Computed values

Within transition-state theory on HSE06-D3(BJ)//r2SCAN+rVV10, the ligand transfer F* + SiCl(CH3)3 → Cl* + SiF(CH3)3, which hands Cl to a top Zr atom (originally bonded to 6 F) on beta-ZrF4 (100) (1.54 nm² surface cell) (remark: r2SCAN+rVV10 missed its lab check on barriers; a lower path may exist) is found to have a common logarithm of the elementary-step rate constant in s⁻¹ at 150 °C, referenced to the adsorbed state of 0.5, a common logarithm of the elementary-step rate constant in s⁻¹ at 250 °C, referenced to the adsorbed state of 2.8 and a common logarithm of the elementary-step rate constant in s⁻¹ at 350 °C, referenced to the adsorbed state of 4.4.

A C atom (in C7H12NOZr; bonded to 3 H and N; one of 2 alike) of the adsorbed product of the step O-Zr(C5H5)(NMe2)2* + H2O → O-Zr(C5H5)(NMe2)(OH)* + HNMe2 (earlier: ZrCp(NMe2)3 binds at O-H and loses NMe2 as HNMe2) on (101) surface of α-cristobalite SiO2 with a single-silanol density of 4.9 nm⁻² (coverage = 0.61/nm2) was studied in r2SCAN on r2SCAN+rVV10 geometries (remark: the product may have lower forms), where its ground-state QTAIM charge of C equals 0.40 e, its Bader charge on core-ionised C, counting the hole's positive charge equals -0.76 e, its core-hole-induced increase in the adsorbate's Bader electron count (overestimates CT) equals 0.09 and its range of initial-state C 1s core-level shifts among like atoms (max − min) equals 0.08 eV.

Within r²SCAN, a regular Al-O bond near the interface of Al2O3 on Al0.25Ga0.75N(0001) (1.6 Å into the amorphous Al2O3 from interface 1, the Ga face, (0001), of Al0.25Ga0.75N against Al2O3, total charge 0, reaction: among the atoms of Al-O + HF, a step that breaks O-Al, Al-F, O-H and Al-F and forms O-H, O-Al, Al-F and Al-F) (remark: one path at one site in one model; not checked against measurements) is found to have a reaction energy, ΔE of 2.16 eV.

Within CCSD(T)//PBE0-D3(BJ), the gas-phase reaction AgCl(CO) → AgCl + CO (remark: not checked against measurements) is found to have a DH_298 (bond dissociation enthalpy) of 107.5 kJ mol⁻¹.

Within transition-state theory on r2SCAN+rVV10, the reaction Ru(EtCp)2 → Ru(EtCp)* + EtCp* (Ru(EtCp)2 = bis(ethylcyclopentadienyl)ruthenium) at a full inhibitor layer of aniline (bound by aniline → C6H6N* + ½ H2; 2.6 per nm²) on clean (110) facet of Mo (A = 1.54 nm², P = 10 Pa) (remark: not checked against measurements; from a constrained structure, not a true saddle; with estimated vibrations) is found to have a log10 of the forward prefactor in s⁻¹ at 250 °C, with the adsorbed state as the initial state of 12.9 and a log10 k_fwd (k_fwd in s⁻¹, adsorbed reactant) at 250 °C of -51.7.

Within HSE06 on r2SCAN+rVV10 geometries, a free-standing ZrO2 slab (parent phase: monoclinic P21/c, orientation: (-111), cation layers: 2) (4 H2O adsorbed on each surface per 44 Å² cell) (remark: this method missed its lab check; some molecules are loosely bound and turn easily; sensitive to the arrangement of H; the k-mesh can miss a band edge) is found to have an ionization energy from the bulk VBM averaged over both surfaces of 6.23 eV.

a Ge dangling bond (backed by two Ge and one O) near the interface of GeO2 on Ge(001) (0.9 Å into the Ge from interface 1, total charge 0, reaction: Ge-H + H2O → Ge-OH + H2) was studied in HISS (remark: one path at one site in one model; an end point may not be fully relaxed; the path dips below its start; the products have a lower arrangement; not checked against measurements), where its reaction energy, ΔE equals 0.49 eV.

the aqueous conversion of [Cd(CH2N5)(H2O)5]⁺ (distorted octahedral, singlet, ligand bound by 1 ring N) to [Cd(CH2N5)(H2O)4]⁺ (square pyramidal, singlet, ligand bound by 1 ring N) (balanced by liquid water; ligand, in any protonation state: 5-aminotetrazolate) was studied in LC-ωPBE-D3(BJ)/SMD//B3LYP-D4 with no outer waters (remark: not checked against measurements), where its ΔG° at 25 °C equals 2.5 kJ mol⁻¹.

the gas-phase encounter complex of HfI4 and Si(NH2)(OSiH3)3 leading to Hf(NH2)I3 and SiI(OSiH3)3 (singlet; second reactant: a molecular model of an amino group on oxide; surface modeled: silicon oxynitride) was studied in ωB97X-D3(BJ), where its separation of the silicon and iodine atoms between which the reaction forms a bond equals 3.73 Å and its Mayer bond order (MBO) of the Si–I bond created during the reaction equals 0.00.

A Rh_Si center in 4H-silicon carbide (h configuration on the Si sublattice, M(q = 0) = 1 μ_B, M(q = -1) = 2 μ_B) was studied in HSE06 (remark: such values missed their lab check), where its free-to-bound emission linewidth at 0 K (electron capture in charge state 0) equals 0.36 eV and its full width at half maximum of the emission band at 0 K for hole capture at charge -1 equals 0.36 eV.

A Mn_Al center in wurtzite aluminum nitride (P63mc, hexagonal) (neutral defect with 4 unpaired electrons) was studied in r²SCAN, where its dNN(Mn–N) equals 1.92 Å, its Mn–N stretching force constant for the nearest N atom equals 9.6 eV/Å², its d(Mn–N) for the 2nd–4th nearest N atoms equals 1.98 Å and its Mn–N stretching force constant for the 2nd to 4th nearest N atoms equals 6.4 eV/Å².

Within r2SCAN with half a core hole, an O atom (neighbours Ga at 1.85 Å (which has 4 O), In at 2.11 Å (5 O), In at 2.13 Å (6 O)) in non-crystalline In–Ga–Zn oxide with [In]:[Ga]:[Zn] = 3:1:2 (pristine structure from quench run 4, 1 eV line broadening, absolute energy scale set by the measured peak of ZnO) (remark: not checked against measurements; a learned potential made the glass) is found to have an absolute height of the 1st of 2 peaks in the oxygen K-edge absorption spectrum of 0.76 Mb and a cross section at the 2nd of 2 maxima in the O K-edge NEXAFS of 1.44 Mb.

H on O's site in wurtzite BeO (P63mc) (charge -1, H relaxed off the site, like an interstitial beside a vacancy) was studied in HSE06, where its H–Be distance (5th nearest Be among the neighbors of H and of its original site) equals 2.92 Å and its k_stretch(H–Be) for the 5th closest Be to H among those adjacent to it or to its initial site equals 0.0 eV/Å².

Within ωB97M-V/SMD//B3LYP-D4 with no outer waters, [PbCl2(OH)]⁻ in aqueous solution (S = 0 state in trigonal-pyramidal geometry) is found to have a lowest Pb–Cl Wiberg bond index of 0.53, a largest WBI among the Pb–Cl bonds of 0.55 and a Wiberg bond order of the Pb–hydroxide bond of 0.56.

Within r2SCAN+rVV10, a free-standing Hf0.5Zr0.5O2 slab (parent phase: monoclinic P21/c, orientation: (111), cation layers: 5) (alternating Hf/Zr layers, 2 substitution(s) of 2 F for one O per 49 Å² cell on each side) (remark: not checked against measurements) is found to have a mean bond length of F bound to 1 cation (at the face with the higher vacuum level) of 1.91 Å, a mean Bader charge of F bound to 1 cation (at the face with the higher vacuum level) of -0.69 e, a ⟨M–F⟩ bond length of 2-coordinated F at the higher-vacuum-level termination of 2.13 Å, a mean net atomic charge from Bader analysis for fluorine bonded to 2 cations at the surface with the higher vacuum energy level of -0.76 e, a ⟨M–O⟩ bond length of 3-coordinated O at the higher-vacuum-level termination of 2.12 Å and a mean net atomic charge from Bader analysis for oxygen bonded to 3 cations at the surface with the higher vacuum energy level of -1.29 e.

Within PBE0-D3(BJ)/SMD//B3LYP-D4, the aqueous cleavage of the Si-N bond of Si(NH2)3-NHSi(CH3)3 (a cluster model of SiCN) by OH⁻ (3 further explicit waters, etchant at 1 mol/L, associative path) (remark: this method missed its lab check; the change with temperature is unreliable; ωB97M-V's Si-N barriers are far below those from measured etch rates) is found to have a log10 k (Eyring, per bond, k in s⁻¹, 80 °C, 1 M etchant) of -0.2.

Within HSE06, Rh on Ga's site in wurtzite GaN (P63mc) (net spin 2 μB at charge 0 and 3 μB at charge -1) is found to have a (0/−) level relative to the valence band maximum of 2.04 eV and a (0/−) level's depth below the conduction band minimum of 1.17 eV.

3.12 cat.% Sn-doped tetragonal HfO2 (P42/nmc) with 3.12% uncompensated O vacancies per O site (fully relaxed, single Hf31SnO62 SQS) was studied in r2SCAN+rVV10 (remark: the cell is held, and may deform if free), where its mean Born effective charge on Sn atoms equals 1.68 e, its mean Born effective charge on Hf atoms equals 5.28 e and its mean Born effective charge on O atoms equals -2.67 e.

Within r2SCAN+rVV10 on rev-vdW-DF2 geometries, an ordered monolayer of the phosphonic acid C12H27O3P (R-PO(OH)2 → RPO3* + H2, R = dodecyl) on clean Co(0001) single-crystal surface (3.81 × 10¹⁴ molecules/cm², 1 per cell) (remark: this kind of calculation missed its lab check; such changes were mostly too negative) is found to have a ΔWF upon coating of -0.81 eV.

Within ωB97M-V//ωB97X-D3(BJ), gaseous N2O (name: nitrous oxide) is found to have an energy of the optimised cation relative to the vertically ionised molecule of -0.01 eV.

Sc-substituted rutile TiO2 with interstitial lithium (8-f.u. supercell, 1 Sc_Ti, 1 Li_i) (most stable configuration found, fully relaxed, P-1 symmetry, ideal rutile axes, a ≤ b) was studied in LDA (remark: not checked against measurements; functionals disagree on whether it's polar; undoped rutile TiO2 comes out much too soft; includes local shifts around the defects), where its P_ionic from formal oxidation states equals 0.0 μC/cm2.

dissociative ionization of gaseous IrHCl into IrCl + H⁺ + 2 e⁻ by electron impact was studied in r2SCAN-D4//ωB97X-D3(BJ) (remark: not checked against measurements), where its 0 K thermochemical limit for the reaction equals 16.50 eV.

Within r2SCAN+rVV10, a wurtzite-phase GaN(0001) film with top and bottom NiAl(110) electrodes shorted together (film thickness 8 cation planes, CsCl-structured NiAl strained in-plane to match the film, atomically sharp interfaces, single-domain state) (remark: not checked against measurements; a band edge is near the Fermi level in r2SCAN+rVV10, so carriers may spill into the film) is found to have a Pz(film center)/Pz(bulk) of 101 %.

H_O (one H on an O site) in amorphous In-Ga-Zn oxide with In:Ga:Zn = 1:4:1 (site average, EF at the conduction-band edge, referenced to ½O2 and ½H2) was studied in DD-PBE0 (remark: a learned potential made the glass; not checked against measurements), where its formation energy at charge +1 equals 4.12 eV.